Fe2Pd2Pt in #139; r²SCAN; self-consistent anisotropy field in r2SCAN: 7.1 T; self-consistent magnetic hardness κ in r2SCAN: 1.71; self-consistent bound on the energy product in r2SCAN: 295 kJ/m³; magnetisation μ0M in r2SCAN: 1.22 T
AgSbTe in #62; r2SCAN+rVV10; formation energy: 0.0 eV/atom
Fe4Ge3 in #164; r²SCAN; largest atomic moment: 2.86 μB; magnetisation: 0.00 T; size of the spin polarisation at Fermi level: 0.00 %; lead of parallel spins over the best other order: -29 meV per magnetic atom
Bi2Sb2Se2S in #166, start: HSE06; G₀W₀@HSE06 with spin-orbit coupling; margin of the class by G0W0: 1.03 eV; inversion energy by G0W0 (negative if inverted): -1.24 eV; lasting inversion energy by G0W0: -1.03 eV